| Crystal | Space group | Theory | Average volume per atom [Å^3/atom] |
|---|---|---|---|
| CsPuVI6 | P312 | r²SCAN+U | 50.4 |
| BaBiCuTe$_3$ (barium bismuth copper telluride) | P2$_1$/m, monoclinic | r²SCAN+rVV10 | 33.2 |